DFT results

Q: What does DFT-PBEsol give for the (010) surface of orthorhombic SrCaMgP<sub>2</sub> [No. 36] (8.2 Å thick film)?
A: The surface energy σ is 0.90 J/m².

Q: What does r2SCAN+SOC give for the (100) surface of tetragonal Pt<sub>2</sub>AgGa<sub>2</sub> [No. 127] (11.1 Å thick film)?
A: The surface energy σ is 1.53 J/m².

Task: estimate the r2SCAN-L result for the (110) surface of orthorhombic ScPtGaAl [No. 36] (11.5 Å thick film) (remark: doubtful: it includes the strain energy of another functional's geometry).
Answer: surface energy σ 1.70 J/m²

Q: What does MEAM (force field) give for the (100) surface of tetragonal PdCu<sub>3</sub> [No. 139] (3.7 Å thick film)?
A: The surface energy σ is 1.42 J/m².

Q: What does r2SCAN+SOC give for the (100) surface of tetragonal CaPtAuAl<sub>2</sub> [No. 129] (4.3 Å thick film) (remark: doubtful: it includes the strain energy of another functional's geometry)?
A: The surface energy σ is 1.07 J/m².

Task: estimate the HSE12 result for the (010) surface of orthorhombic Mg<sub>2</sub>HgS<sub>3</sub> [No. 43] (12.1 Å thick film) (remark: doubtful: it includes the strain energy of another functional's geometry).
Answer: surface energy σ 0.42 J/m²

Task: estimate the DFT-HSE06 result for the (10-10) surface of hexagonal Y<sub>3</sub>ZnGa<sub>3</sub>Ge<sub>2</sub> [No. 189] (18.3 Å thick film) (remark: doubtful: it includes the strain energy of another functional's geometry).
Answer: surface energy σ 1.04 J/m²

Task: estimate the DFT-PBEsol result for the (100) surface of tetragonal HfGeO<sub>4</sub> [No. 113] (4.6 Å thick film).
Answer: surface energy σ 1.10 J/m²

Task: estimate the DFT-r2SCAN result for the (110) surface of orthorhombic Y<sub>2</sub>Ni<sub>3</sub> [No. 64] (8.8 Å thick film).
Answer: surface energy σ 1.59 J/m²

Task: estimate the DFT-HSE06 result for the AuBa2N2 (010) surface [C2/c, #15] (film 4.3 angstroms in thickness) (remark: doubtful: it includes the strain energy of another functional's geometry).
Answer: surface energy σ 0.45 J/m²

Task: estimate the DFT-r2SCAN result for the (100) surface of orthorhombic GeSiCSn [No. 25] (9.0 Å thick film).
Answer: surface energy σ 0.93 J/m²

Task: estimate the optB88-vdW result for the (100) surface of tetragonal Ag<sub>2</sub>CuInSe<sub>4</sub> [No. 121] (14.2 Å thick film) (remark: doubtful: it includes the strain energy of another functional's geometry).
Answer: surface energy σ 0.43 J/m²

Q: What does DFT-HSE06 give for the (010) surface of monoclinic InGaS<sub>2</sub> [No. 11] (7.3 Å thick film)?
A: The surface energy σ is 0.22 J/m².

Q: What does vdW-DF-cx give for the (100) surface of orthorhombic Au<sub>2</sub>In [No. 36] (8.8 Å thick film) (remark: doubtful: it includes the strain energy of another functional's geometry)?
A: The surface energy σ is 1.04 J/m².

Q: What does SevenNet-l3i5 (machine-learned potential) give for the (10-10) surface of Sc3RhAl3Si2 [P-62m] (17.1 Å film)?
A: The surface energy σ is 1.43 J/m².

Q: What does PET-MAD-S 1.6 (machine-learned potential) give for the (100) surface of orthorhombic SnSi<sub>4</sub>C<sub>2</sub>Ge<sub>3</sub> [No. 44] (7.0 Å thick film)?
A: The surface energy σ is 1.04 J/m².

Q: What does DFT-PBEsol give for the (110) surface of L21 TaNi<sub>2</sub>Ga (10.4 Å thick film)?
A: The surface energy σ is 2.19 J/m².

Task: estimate the PET-OMat-S (machine-learned potential) result for the (010) surface of orthorhombic BaIn [No. 63] (18.7 Å thick film).
Answer: surface energy σ 0.22 J/m²

Task: estimate the r2SCAN+rVV10 result for the (110) surface of Cs2NaFeCl6 double perovskite [Fm-3m] (10.9 Å film) (remark: doubtful: it includes the strain energy of another functional's geometry).
Answer: surface energy σ 0.32 J/m²

Task: estimate the MACE-MPA-0 (machine-learned potential) result for the (11-20) surface of rhombohedral LaAuCu<sub>2</sub> [No. 160] (4.3 Å thick film).
Answer: surface energy σ 0.92 J/m²

Task: estimate the DFT-HSE06 result for the (100) surface of orthorhombic RbCu<sub>2</sub>I<sub>3</sub> [No. 62] (13.9 Å thick film).
Answer: surface energy σ 0.06 J/m²

Q: What does DFT-HSE06 give for the (110) surface of AgP3O8 [C2/m] (4.1 Å film)?
A: The surface energy σ is 0.26 J/m².

Task: estimate the DFT-PBEsol result for the (10-10) surface of FePt3 [P63/mmc] (9.5 Å film).
Answer: surface energy σ 2.02 J/m²

Q: What does r2SCAN+rVV10 give for the (10-11) surface of Ir4Ni [R-3m] (4.6 Å film)?
A: The surface energy σ is 3.35 J/m².